Computed values

Crystal  Symmetry  Theory  Remark  Result
V4SnC2S  P-6m2  r2SCAN  -  paramagnetic Curie–Weiss temperature 25 K; spin-wave velocity along the fastest direction 63 km/s
Sc5In  Cmmm, No. 65  r2SCAN  -  paramagnetic Curie–Weiss temperature 34 K
BaFe2C2  I4/mmm  r2SCAN  The state that began with all its spins parallel has moments of quite other sizes, and lies 55 meV per spin above this order in r2SCAN, which is far less than in the model. So its spins don't follow the model, and none of these values can be relied on  paramagnetic Curie–Weiss temperature -770 K
Eu2SiS4 (europium thiosilicate)  P21/m, No. 11  r2SCAN+U  -  paramagnetic Curie–Weiss temperature 1.2 K
TiFe2P2  P-3m1, No. 164  r2SCAN  The state that began with all its spins parallel has moments of quite other sizes, and lies 35 meV per spin above this order in r2SCAN, which is far more than in the model. So its spins don't follow the model, and none of these values can be relied on  paramagnetic Curie–Weiss temperature 239 K
Y2CoAl3  P63/mmc, No. 194  r2SCAN  -  paramagnetic Curie–Weiss temperature -112 K
pyrochlore Ca2Ru2O7  -  r2SCAN  -  paramagnetic Curie–Weiss temperature -559 K
Ti5CuZn2  I4/mmm, No. 139  r2SCAN  -  paramagnetic Curie–Weiss temperature 129 K
RuPd4  I4/m, No. 87  r2SCAN  With all its spins parallel, the crystal lies 14 meV per spin above this order in r2SCAN, which is far less than in the model. So its spins don't follow the model, and none of these values can be relied on  paramagnetic Curie–Weiss temperature -142 K
NbVGa  Imma, No. 74  r2SCAN  The state that began with all its spins parallel has lost its moments, and lies 8.0 meV per spin above this order in r2SCAN, which is far less than parallel spins do in the model. So its spins don't follow the model, and none of these values can be relied on  paramagnetic Curie–Weiss temperature -377 K
BiMnS2Br  C2/m  r2SCAN  -  paramagnetic Curie–Weiss temperature -108 K
VTe4  P4/mcc  r2SCAN  -  paramagnetic Curie–Weiss temperature -229 K
ScFe2C2  Fddd  r2SCAN  -  paramagnetic Curie–Weiss temperature 19 K
Y2CoSb  P21/m, No. 11  r2SCAN  -  paramagnetic Curie–Weiss temperature 190 K
Ca2RhN2  I4/mmm, No. 139  r2SCAN  -  paramagnetic Curie–Weiss temperature -49 K
CoMn4O8  R-3m, No. 166  r2SCAN  -  paramagnetic Curie–Weiss temperature -209 K
Ti3Mn4P4  Immm, No. 71  r2SCAN  -  paramagnetic Curie–Weiss temperature 309 K
Sc2HfCo  Cmcm, No. 63  r2SCAN  -  paramagnetic Curie–Weiss temperature 89 K
Ti4WBi2  I4/mcm, No. 140  r2SCAN  -  paramagnetic Curie–Weiss temperature -17 K
La4Ge2Bi  I-42d, No. 122  r2SCAN  -  paramagnetic Curie–Weiss temperature 45 K
KCr3O5  C2/m  r2SCAN  -  paramagnetic Curie–Weiss temperature -266 K
La2CoCu  P21/m  r2SCAN  -  paramagnetic Curie–Weiss temperature -35 K
Y2MnZnC  P4/mmm, No. 123  r2SCAN  With all its spins parallel, the crystal lies 246 meV per spin above this order in r2SCAN, which is far more than in the model. So its spins don't follow the model, and none of these values can be relied on  paramagnetic Curie–Weiss temperature 192 K; spin-wave velocity along the fastest direction 77 km/s; minimum spin-wave velocity 47 km/s
tetragonal spinel MnV2O4  I41/a, No. 88  r2SCAN  -  paramagnetic Curie–Weiss temperature -159 K
Sc2V2Ge2N  I4/mmm  r2SCAN  The state that began with all its spins parallel has moments of quite other sizes, and lies 106 meV per spin above this order in r2SCAN, which is far more than in the model. So its spins don't follow the model, and none of these values can be relied on  paramagnetic Curie–Weiss temperature -91 K
Cr2GaC (chromium gallium carbide)  P63/mmc, No. 194  r2SCAN  -  paramagnetic Curie–Weiss temperature -236 K
Ti3CrB4  Pmmm, No. 47  r2SCAN  -  paramagnetic Curie–Weiss temperature 302 K
Ba5Ru2O10  C2221, No. 20  r2SCAN  -  paramagnetic Curie–Weiss temperature -186 K
CoIrCuSi  F-43m  r2SCAN  -  paramagnetic Curie–Weiss temperature -465 K
Ti2CrSi2  P4/mbm, No. 127  r2SCAN  -  paramagnetic Curie–Weiss temperature 430 K
monoclinic trinickel tetraselenide  -  r2SCAN  -  paramagnetic Curie–Weiss temperature -249 K; spin wave stiffness D 4900 meV Å²; exchange stiffness A 6.8 pJ/m
NbCrIr2  P4/mmm, No. 123  r2SCAN  -  paramagnetic Curie–Weiss temperature -89 K; energy width of the spin-wave spectrum 227 meV